{"compound": "BaSr2Lu2O6 (barium strontium lutetium oxide)", "space_group": "I4/mmm", "method": "LDA", "remark": "doubtful: it includes the strain energy of another functional's geometry", "energy of formation [eV per atom]": -3.34}